Within PBEsol on r²SCAN geometries, the recoil ejection of Cl from the surface of amorphous HfO2 surface with 6.7 nm⁻² OH, modified by OH→Cl replacement at 5.0 nm⁻² (kick along the outward normal to the Cl atom, which has 3 Cl-Hf bonds to the surface and lies 2.01 Å below the highest atom, 1.19 nm² cell at 0 K) (remark: not checked against measurements; a learned potential made the glass) is found to have a neutral Cl removal energy at frozen geometry of 5.76 eV.
The recoil ejection of O from the surface of (10-10) surface of ruthenium, initially bare, with 6.5 oxygen atoms added per square nanometer (kick along the outward normal to the O atom, which has 3 O-Ru bonds to the surface and is outermost, 0.92 nm² cell at 0 K) was studied in r²SCAN+rVV10 on r²SCAN geometries (remark: the same calculation in r2SCAN missed its lab check on differences between elements' cohesive energies), where its neutral O removal energy at frozen geometry equals 5.62 eV.
The recoil ejection of MoCl from the surface of Cl-substituted monolayer MoS2 (8.6 Cl per nm² on S sites) (kick along the outward normal to the group MoCl as a whole with ligands that it shared with its neighbours, which has 3 Mo-S, 2 Mo-Cl and 2 Cl-Mo bonds to the surface and whose Mo lies 1.97 Å below the highest atom, 1.40 nm² cell at 0 K) was studied in r2SCAN (remark: not checked against measurements), where its E_removal (neutral MoCl to infinite separation, unrelaxed) equals 8.96 eV.
The recoil ejection of O from the surface of non-crystalline Si2N2O carrying NH2 (1.7 per nm²), OH (3.4 per nm²) and NH (3.4 per nm²) (kick along the outward normal to the O atom, which has 2 O-Si bonds to the surface and lies 2.79 Å below the highest atom, 1.18 nm² cell at 0 K) was studied in r²SCAN+rVV10 on r²SCAN geometries (remark: not checked against measurements; a learned potential made the glass), where its neutral O removal energy at frozen geometry equals 9.60 eV.
Within r²SCAN+rVV10 on r²SCAN geometries, the recoil ejection of C from the surface of 4H-SiC(0001), with one OH on each top Si atom (kick along the outward normal to the C atom, which has 4 C-Si bonds to the surface and lies 2.67 Å below the highest atom, 0.98 nm² cell at 0 K) (remark: not checked against measurements) is found to have a neutral C removal energy at frozen geometry of 13.63 eV.
Within PBEsol on r²SCAN geometries, the recoil ejection of TiH from the surface of clean TiN(100) surface after addition of 5.6 H/nm² (kick along the outward normal to the group TiH as a whole, which has 4 Ti-N and 1 Ti-H bonds to the surface and whose Ti lies 2.19 Å below the highest atom, 0.71 nm² cell at 0 K) (remark: not checked against measurements) is found to have an E_removal (neutral TiH to infinite separation, unrelaxed) of 9.05 eV.
Within r2SCAN, the recoil ejection of Ti from the surface of bare C54-TiSi2(001) (kick along the outward normal to the Ti atom, which has 2 Ti-Ti and 8 Ti-Si bonds to the surface and lies 0.07 Å below the highest atom, 1.57 nm² cell at 0 K) (remark: not checked against measurements; the free atom's calculated spin isn't the real one's) is found to have a neutral Ti removal energy at frozen geometry of 6.58 eV.
Within RPBE on r²SCAN geometries, the recoil ejection of H from the surface of (110) surface of tungsten, initially bare, with 1.2 hydrogen atoms added per square nanometer (kick along the outward normal to the H atom, which has 3 H-W bonds to the surface and is outermost, 0.85 nm² cell at 0 K) (remark: the same calculation in r2SCAN missed its lab check on differences between elements' cohesive energies) is found to have a neutral H removal energy at frozen geometry of 2.88 eV.